Calculated properties

Formula & Symmetry & System & Theory & V/N [Å3/atom] \\
\hline
La$_{3}$YO & Pm$\bar{3}$m & under 1.5 GPa & DFT (LDA) & 25.7 \\